Simulation summary

Formula; Case; Method; Remark; Energy of the slab's highest occupied state with respect to vacuum after reaction and desorption of any gaseous byproduct [eV]; Slab LUMO energy relative to vacuum after the reaction step (any gaseous product removed) [eV]; Δμz per cell (z outward, surface after the step minus surface before, any gaseous product removed) [e Å]
α-cristobalite SiO₂(101) at a hydroxyl coverage of 4.9 nm⁻² (one OH per silanol Si); "reaction In-O-H* + InMe3 → In-O-InMe2* + CH4 (next cycle's ligand exchange; following O-H* + InMe3 → O-InMe2* + CH4 and then O-InMe2* + H2O → O-InMe(OH)* + CH4 and then O-InMe(OH)* + H2O → O-In(OH)2* + CH4; the grafted In is bonded to one O and one OH of the surface), periodic cell with a 1.63 nm² cross section"; r²SCAN+rVV10; "other bonds change too; the reference surface relaxed to a lower form; the starting fragment isn't quite the equation's"; -6.54; -2.55; 0.21